First-principles data

crystal; theory; remark; static dielectric constant
amorphous Sn62Ga20Hf10Si8 oxide; r²SCAN; a learned potential made the glass; 13.958
melt-quenched amorphous aluminum magnesium oxynitride (Al0.54Mg0.46O0.788N0.322); r²SCAN; a learned potential made the glass; 9.516
melt-quenched amorphous silicon aluminum oxynitride (Si0.69Al0.31O0.922N0.615); r²SCAN; a learned potential made the glass; 7.036
amorphous Si74P26 oxide; r²SCAN; a learned potential made the glass; 4.193
melt-quenched amorphous SiH (atomic ratio Si:H = 53:47, ρ = 1.778 g/cm³); r²SCAN; a learned potential made the glass; 8.285
amorphous Al62Mg23Na15 oxide; r²SCAN; a learned potential made the glass; 7.744
melt-quenched amorphous Al0.54Mg0.37Si0.09O1.36; r²SCAN; a learned potential made the glass; 8.795
melt-quenched amorphous Ti0.75Ge0.15Pb0.1O1.9; r²SCAN; a learned potential made the glass; 25.085